{"compound": "Ti3InN", "space_group": "Pm-3m", "method": "r2SCAN meta-GGA", "formation energy from the elements [eV/atom]": -0.98}
{"compound": "Y2NiSi3", "space_group": "Fmmm", "method": "r2SCAN meta-GGA", "formation energy from the elements [eV/atom]": -0.91}
{"compound": "Sr2Ag3Al4Sn", "space_group": "P-4m2", "method": "r2SCAN meta-GGA", "formation energy from the elements [eV/atom]": -0.29}
{"compound": "CaSc5Au6", "space_group": "Immm", "method": "r2SCAN meta-GGA", "formation energy from the elements [eV/atom]": -0.84}
{"compound": "C10H20N2O8", "space_group": "Pc", "method": "r2SCAN+rVV10", "formation energy from the elements [eV/atom]": -0.57}
{"compound": "LiCu2Ge", "space_group": "Fm-3m", "method": "r2SCAN meta-GGA", "formation energy from the elements [eV/atom]": -0.17}
{"compound": "C8H9IO2", "space_group": "Cmc21", "method": "r2SCAN+rVV10", "formation energy from the elements [eV/atom]": -0.17}
{"compound": "Sr2CoTcO6", "space_group": "P-1", "method": "r2SCAN+U", "formation energy from the elements [eV/atom]": -2.33}
{"compound": "K2NaSmCl6", "space_group": "P21/c", "method": "r2SCAN+rVV10", "formation energy from the elements [eV/atom]": -2.46}
{"compound": "MgCPH6Cl3", "space_group": "P1", "method": "r2SCAN+rVV10", "formation energy from the elements [eV/atom]": -0.80}
{"compound": "NiPt3Ag2", "space_group": "P-3m1", "method": "r2SCAN meta-GGA", "formation energy from the elements [eV/atom]": -0.08}
{"compound": "Ag2PbNpBr8", "space_group": "P-1", "method": "r2SCAN+U", "formation energy from the elements [eV/atom]": -1.08}
{"compound": "Ni5SnO4(BO3)2", "space_group": "Pnma", "method": "r2SCAN+U", "formation energy from the elements [eV/atom]": -1.79}
{"compound": "Mg8Ir4B", "space_group": "Fd-3m", "method": "r2SCAN meta-GGA", "formation energy from the elements [eV/atom]": -0.42}
{"compound": "olivine-type NaLuSiO4", "method": "r2SCAN meta-GGA", "formation energy from the elements [eV/atom]": -3.20}
{"compound": "Ba2CuSe2I2", "space_group": "I4/mmm", "method": "r2SCAN+rVV10", "formation energy from the elements [eV/atom]": -1.65}
{"compound": "Y3Pt9GaB2", "space_group": "P-3m1", "method": "r2SCAN meta-GGA", "formation energy from the elements [eV/atom]": -0.94}
{"compound": "Sc8Ru2Ga", "space_group": "Imm2", "method": "r2SCAN meta-GGA", "formation energy from the elements [eV/atom]": -0.40}
{"compound": "Hf3Fe2Co", "space_group": "P4/mmm", "method": "r2SCAN meta-GGA", "formation energy from the elements [eV/atom]": -0.22}
{"compound": "Pd3Pt", "space_group": "Cmmm", "method": "r2SCAN meta-GGA", "formation energy from the elements [eV/atom]": -0.03}
{"compound": "La4Pd3Ga", "space_group": "Pmm2", "method": "r2SCAN meta-GGA", "formation energy from the elements [eV/atom]": -0.78}
{"compound": "AsSeS", "space_group": "C2/m", "method": "r2SCAN+rVV10", "formation energy from the elements [eV/atom]": -0.03}
{"compound": "C8H10O2", "space_group": "P21/c", "method": "r2SCAN+rVV10", "formation energy from the elements [eV/atom]": -0.25}
{"compound": "Rb2AgEuF6", "space_group": "P-1", "method": "r2SCAN meta-GGA", "formation energy from the elements [eV/atom]": -2.98}
{"compound": "C4H2N4S4", "space_group": "C2/c", "method": "r2SCAN+rVV10", "formation energy from the elements [eV/atom]": 0.27}
{"compound": "CrZrSnO6", "space_group": "P42nm", "method": "r2SCAN+U", "formation energy from the elements [eV/atom]": -2.52}
{"compound": "CuTiVS4", "space_group": "Pmma", "method": "r2SCAN meta-GGA", "formation energy from the elements [eV/atom]": -1.20}
{"compound": "Cu5Au", "space_group": "P4/mmm", "method": "r2SCAN meta-GGA", "formation energy from the elements [eV/atom]": 0.01}
{"compound": "V2Pd9Ag", "space_group": "P4/mmm", "method": "r2SCAN meta-GGA", "formation energy from the elements [eV/atom]": -0.21}
{"compound": "Rb6Be8O11", "space_group": "P-1", "method": "r2SCAN meta-GGA", "formation energy from the elements [eV/atom]": -2.36}
{"compound": "YZrSn", "space_group": "P4/nmm", "method": "r2SCAN meta-GGA", "formation energy from the elements [eV/atom]": -0.71}
{"compound": "Ag2CuCoO4", "space_group": "P2/m", "method": "r2SCAN+U", "formation energy from the elements [eV/atom]": -0.71}